Computed values

compound & space group & system & method & remark & result \\
\hline
SrAl2ZrO6 & P4/mmm & - & DFT-PBE & - & hole effective mass m$_h$* harmonically averaged over directions 0.798 m_e; G$_{VRH}$ 131.8 GPa; Young's modulus (Voigt–Reuss–Hill average) 321.6 GPa; elastic tensor component C$_{11}$ 345.0 GPa; elastic tensor component C$_{12}$ 132.9 GPa \\
tetragonal scheelite NaO$_4$I & - & biaxially strained by +3% in the (001) plane & DFT-PBE & doubtful & hole effective mass m$_h$* harmonically averaged over directions 4.060 m_e \\
tetragonal BaSnTi$_2$O$_6$ & P4/mmm, tetragonal & - & DFT-r2SCAN & doubtful & hole effective mass m$_h$* harmonically averaged over directions 1.484 m_e \\
SnSi3CGe3 & Pmm2 & - & DFT-r2SCAN & - & hole effective mass m$_h$* harmonically averaged over directions 0.140 m_e \\
rhombohedral CdZnSn$_2$O$_6$ & R3, rhombohedral & - & WC & - & hole effective mass m$_h$* harmonically averaged over directions 2.548 m_e \\
orthorhombic InAl$_3$Sb$_4$ & Amm2, orthorhombic & - & DFT-PBE & - & hole effective mass m$_h$* harmonically averaged over directions 0.110 m_e \\
tetragonal Li$_2$SnWO$_6$ & P4/m, tetragonal & - & DFT-r2SCAN & doubtful & hole effective mass m$_h$* harmonically averaged over directions 1.667 m_e \\
hexagonal boron nitride & - & - & DFT (LDA) & doubtful & hole effective mass m$_h$* harmonically averaged over directions 0.931 m_e \\